DFT results

am-InGaZnO4, O atom (neighbours Ga at 1.88 Å (which has 4 O), Zn at 1.99 Å (4 O), Zn at 2.00 Å (4 O), Zn at 2.05 Å (4 O); 2.63 Å from the defect) at interstitial H (charge 0; as H on metal; nearest metals Zn at 1.7 Å, In at 2.2 Å, Ga at 2.7 Å, Ga at 3.1 Å and Ga at 3.2 Å) | HSE06 on r2SCAN geometries (remark: a learned potential made the glass; the structure isn't a minimum in HSE06; this form is never the stable one in HSE06) | s-projected atomic spin population (PAW sphere): 0.002 electrons | p-electron spin moment of the atom within its PAW sphere: 0.063 electrons
amorphous In-Ga-Zn oxide (In:Ga:Zn = 1:3:6), O atom (neighbours Zn at 1.90 Å (which has 2 O), Zn at 2.08 Å (4 O), Zn at 2.12 Å (4 O), Zn at 2.18 Å (4 O), Zn at 2.23 Å (5 O); 3.05 Å from the defect) at an O vacancy (charge +1; the missing O was bonded to 1 Ga and 3 Zn; nearest metals Zn at 1.7 Å, Zn at 2.0 Å, Zn at 2.6 Å, Ga at 2.7 Å and Ga at 3.4 Å) | LAK on r2SCAN geometries (remark: a learned potential made the glass; this form is never the stable one in HSE06) | s-projected atomic spin population (PAW sphere): 0.005 electrons | p-electron spin moment of the atom within its PAW sphere: 0.056 electrons
Ga-Zn-O in the amorphous phase (Ga:Zn at. ratio 5:1), Ga atom (neighbours O at 1.84, 1.86, 1.86 and 1.97 Å; nearest metal Ga at 2.85 Å; 4.83 Å from the defect) at an O vacancy (charge +1; the missing O was bonded to 3 Ga; nearest metals Ga at 1.8 Å, Ga at 2.1 Å, Ga at 2.6 Å, Ga at 3.1 Å and Ga at 3.1 Å) | HSE06 on r2SCAN geometries (remark: a learned potential made the glass; this form is never the stable one in HSE06) | s-projected atomic spin population (PAW sphere): 0.001 electrons | p-electron spin moment of the atom within its PAW sphere: 0.001 electrons | d contribution to the atomic spin moment inside the PAW sphere: 0.001 electrons
Ga-Zn-O in the amorphous phase (Ga:Zn at. ratio 1:2), Ga atom (neighbours O at 1.85, 1.93, 1.97 and 1.99 Å; H at 1.95 Å; nearest metal Zn at 2.90 Å; 1.95 Å from the defect) at interstitial H (charge 0; as H on metal; nearest metals Zn at 1.7 Å, Ga at 1.9 Å, Ga at 2.7 Å, Zn at 2.9 Å and Ga at 2.9 Å) | r2SCAN (remark: a learned potential made the glass; the structure isn't a minimum in HSE06; this form is never the stable one in HSE06) | s-projected atomic spin population (PAW sphere): -0.006 electrons | p-electron spin moment of the atom within its PAW sphere: -0.003 electrons | d contribution to the atomic spin moment inside the PAW sphere: 0.012 electrons
amorphous indium gallium zinc oxide with an atomic ratio of In:Ga:Zn = 3:1:1, O atom (neighbours Zn at 1.94 Å (which has 4 O), Zn at 2.00 Å (4 O), In at 2.11 Å (4 O); 3.22 Å from the defect) at an O vacancy (charge +1; the missing O was bonded to 2 In and 2 Zn; nearest metals Zn at 1.7 Å, In at 2.1 Å, Zn at 2.3 Å, In at 2.4 Å and In at 3.8 Å) | LAK on r2SCAN geometries (remark: a learned potential made the glass; it may ionize in a larger cell; this form is never the stable one in HSE06) | s-projected atomic spin population (PAW sphere): 0.008 electrons | p-electron spin moment of the atom within its PAW sphere: 0.085 electrons
amorphous indium gallium zinc oxide with an atomic ratio of In:Ga:Zn = 1:4:1, O atom (neighbours Ga at 1.89 Å (which has 4 O), Ga at 1.98 Å (4 O), In at 2.15 Å (5 O), In at 2.39 Å (6 O); 2.85 Å from the defect) at an O vacancy (charge +1; the missing O was bonded to 1 In, 2 Ga and 1 Zn; nearest metals Ga at 1.8 Å, In at 2.3 Å, Zn at 2.7 Å, Ga at 2.8 Å and Zn at 3.2 Å) | r2SCAN (remark: a learned potential made the glass; this form is never the stable one in HSE06) | s-projected atomic spin population (PAW sphere): 0.010 electrons | p-electron spin moment of the atom within its PAW sphere: 0.064 electrons
am-Ga2O3, Ga atom (neighbours O at 1.88, 1.88, 1.91, 2.02 and 2.12 Å; nearest metal Ga at 2.98 Å; 2.51 Å from the defect) at interstitial H (charge 0; as H on metal; nearest metals Ga at 1.8 Å, Ga at 2.5 Å, Ga at 2.5 Å, Ga at 2.8 Å and Ga at 3.0 Å) | HSE06 on r2SCAN geometries (remark: a learned potential made the glass; this form is never the stable one in HSE06) | s-projected atomic spin population (PAW sphere): -0.002 electrons | p-electron spin moment of the atom within its PAW sphere: -0.003 electrons | d contribution to the atomic spin moment inside the PAW sphere: 0.000 electrons
In-Ga-O in the amorphous phase (In:Ga at. ratio 1:5), Ga atom (neighbours O at 1.84, 1.89, 1.91 and 1.93 Å; nearest metal Ga at 3.13 Å; 4.45 Å from the defect) at an O vacancy (charge +1; the missing O was bonded to 2 In and 2 Ga; nearest metals Ga at 2.1 Å, In at 2.2 Å, In at 2.2 Å, Ga at 2.6 Å and Ga at 3.1 Å) | r2SCAN (remark: a learned potential made the glass; this form is never the stable one in HSE06) | s-projected atomic spin population (PAW sphere): 0.007 electrons | p-electron spin moment of the atom within its PAW sphere: 0.005 electrons | d contribution to the atomic spin moment inside the PAW sphere: 0.001 electrons
amorphous indium gallium zinc oxide with an atomic ratio of In:Ga:Zn = 1:3:2, O atom (neighbours Zn at 1.83 Å (which has 3 O), Ga at 1.85 Å (4 O), In at 2.30 Å (5 O); 2.68 Å from the defect) at an O vacancy (charge +1; the missing O was bonded to 2 In and 2 Zn; nearest metals In at 1.9 Å, In at 2.3 Å, Zn at 2.3 Å, Zn at 2.4 Å and Zn at 3.4 Å) | LAK on r2SCAN geometries (remark: a learned potential made the glass; this form is never the stable one in HSE06) | s-projected atomic spin population (PAW sphere): 0.013 electrons | p-electron spin moment of the atom within its PAW sphere: 0.037 electrons
amorphous In-Zn oxide (In:Zn = 1:3), O atom (neighbours Zn at 1.94 Å (which has 3 O), Zn at 2.07 Å (4 O), In at 2.12 Å (5 O), In at 2.22 Å (6 O); 2.93 Å from the defect) at an O vacancy (charge +1; the missing O was bonded to 1 In and 3 Zn; nearest metals Zn at 1.8 Å, Zn at 2.0 Å, Zn at 2.4 Å, In at 2.6 Å and Zn at 3.1 Å) | LAK on r2SCAN geometries (remark: a learned potential made the glass; it may ionize in a larger cell; this form is never the stable one in HSE06) | s-projected atomic spin population (PAW sphere): 0.005 electrons | p-electron spin moment of the atom within its PAW sphere: 0.036 electrons
In-Ga-O in the amorphous phase (In:Ga at. ratio 1:1), Ga atom (neighbours O at 1.83, 1.84 and 1.89 Å; nearest metal Ga at 3.02 Å; 1.77 Å from the defect) with the most spin in its sphere at an O vacancy (charge +1; the missing O was bonded to 3 Ga; nearest metals Ga at 1.8 Å, Ga at 2.5 Å, Ga at 2.7 Å, In at 3.0 Å and Ga at 3.3 Å) | LAK on r2SCAN geometries (remark: a learned potential made the glass; it may ionize in a larger cell; this form is never the stable one in HSE06) | s-projected atomic spin population (PAW sphere): 0.119 electrons | p-electron spin moment of the atom within its PAW sphere: 0.100 electrons | d contribution to the atomic spin moment inside the PAW sphere: 0.004 electrons
Ga-Zn-O in the amorphous phase (Ga:Zn at. ratio 2:1), Ga atom (neighbours O at 1.87, 1.88 and 1.88 Å; H at 1.66 Å; nearest metal Zn at 2.90 Å; 1.66 Å from the defect) at an O vacancy holding one H (charge 0; as H on metal; the missing O was bonded to 2 Ga and 1 Zn; nearest metals Ga at 1.7 Å, Ga at 2.1 Å, Zn at 2.2 Å, Ga at 3.1 Å and Ga at 3.3 Å) | HSE06 on r2SCAN geometries (remark: a learned potential made the glass; it may ionize in a larger cell; this form is never the stable one in HSE06) | s-projected atomic spin population (PAW sphere): -0.003 electrons | p-electron spin moment of the atom within its PAW sphere: 0.000 electrons | d contribution to the atomic spin moment inside the PAW sphere: 0.004 electrons